DFT results

formula; case; method; remark; net Bader charge of the oxygen atom in the ground state [e]; Bader charge on core-ionised O, counting the hole's positive charge [e]
OH-terminated amorphous SiO2 (4.1 OH nm⁻²); "surface O atom (bonded to Si, and to C of the adsorbate; 0.4 Å below the adsorbate-free surface's top heavy atom) beside reacted CF2 (inserted into a surface Si-O bond), at a coverage of 0.69/nm²"; r2SCAN on r2SCAN+rVV10 geometries; "one small patch, and a learned potential made the glass; the surface is metastable, as it has a lower form; other products may be lower"; -1.38; -0.77